Task: estimate the HSE result for an N dangling bond (backed by three Ga) near the interface of Al$_{2}$O$_{3}$ on GaN(0001) (1.3 Å deep in GaN, interface 2, N-face (000-1) GaN/Al$_{2}$O$_{3}$) (remark: one site in one model; this method failed its lab check on Si and SiC).
Answer: defect transition level (0/-1) above E$_{V}$ of GaN 1.35 eV, (0/-1) charge transition level below the CBM of GaN 1.86 eV, defect level (0/-1) above E$_{V}$ of a-Al$_{2}$O$_{3}$ 2.80 eV and E$_{C}$ − E$_{t}$ (0/-1, a-Al$_{2}$O$_{3}$) 2.63 eV